DFT results

Within r2SCAN, Ta6TiC7 (No. 166) is found to have a DOS near EF (about ±0.4 eV) of 0.295 states/eV per atom.
Y-site Zr in Y2PtCu4Ga3 (No. 115) (site fraction 1/8) was studied in vdW-DF2, where its DOS near EF (about ±0.4 eV) equals 0.549 states/eV per atom.
ZrPt4Pd (No. 63) was studied in r2SCAN+SOC, where its DOS near EF (about ±0.4 eV) equals 0.610 states/eV per atom.
Within PBEsol, BaPtGaSnGe (No. 39) is found to have a DOS near EF (about ±0.4 eV) of 0.353 states/eV per atom, a VRH shear modulus G of 38.88 GPa, a Hill-averaged Young's modulus of 99.44 GPa, a Voigt-Reuss-Hill Poisson ratio ν_VRH of 0.279, a polycrystalline P-wave velocity of 3.836 km/s and a transverse wave speed cT in a polycrystalline solid of 2.124 km/s.
Fe26Ir (No. 225) was studied in PBEsol (remark: doubtful), where its DOS near EF (about ±0.4 eV) equals 1.458 states/eV per atom, its spin polarization ratio near the Fermi energy equals -1.45 % and its maximum atom-resolved spin moment equals 1.433 μ_B.
Within HSE06, La-site Ba in La2Pd4ZnAl3 (No. 21) (site fraction 1/8) (remark: doubtful: it relaxed to a cell whose proportions differ from the given one's by over 8%) is found to have a DOS near EF (about ±0.4 eV) of 0.486 states/eV per atom.
A neutral Nb vacancy in TiNbZn2 (No. 123) (supercell size: 32 atoms) was studied in LDA, where its DOS near EF (about ±0.4 eV) equals 0.812 states/eV per atom.
Ca-site Cd in CaRhGe3 (No. 107) (site fraction 1/5) was studied in r2SCAN, where its DOS near EF (about ±0.4 eV) equals 0.356 states/eV per atom.
A neutral vanadium vacancy (site 1 of 2) in V3GaN (No. 63) (supercell size: 30 atoms) was studied in HSE06, where its DOS near EF (about ±0.4 eV) equals 0.476 states/eV per atom.
A neutral C-on-N antisite in TiNb3C2N2 (I4/mmm) (32-atom cell) was studied in r2SCAN+D3(BJ)-ATM+SOC, where its DOS near EF (about ±0.4 eV) equals 0.379 states/eV per atom.
Within r2SCAN, neutral B in an interstitial position in VCoPt14 (No. 123) (supercell size: 32 atoms) is found to have a DOS near EF (about ±0.4 eV) of 0.976 states/eV per atom, a spin polarization ratio near the Fermi energy of 4.44 %, a total spin magnetic moment of the cell of 8.56 μ_B and a maximum atom-resolved spin moment of 2.334 μ_B.
Hf4Zr3C2N5 (No. 107) was studied in HSE06, where its DOS near EF (about ±0.4 eV) equals 0.228 states/eV per atom.
Within WC, Pt2CuGa (No. 123) is found to have a DOS near EF (about ±0.4 eV) of 0.240 states/eV per atom.
Within HSE12, PdAg15 (No. 187) is found to have a DOS near EF (about ±0.4 eV) of 0.233 states/eV per atom.
Within PBEsol, S-site As in AuCu2GaS4 (No. 121) (site fraction 1/16) is found to have a DOS near EF (about ±0.4 eV) of 0.537 states/eV per atom.
Within PBEsol, a neutral Sc vacancy (4-fold site) in Sc3Si2 (No. 127) (supercell size: 30 atoms) is found to have a DOS near EF (about ±0.4 eV) of 0.902 states/eV per atom.